Simulation summary

DFT (r2SCAN) gives the interstitial-interstitial C–O complex in AlRu [Pm3̄m, cubic] (CsCl-type structure, 108-site supercell) a C–O distance in the lowest-energy configuration found of 4.21 Å.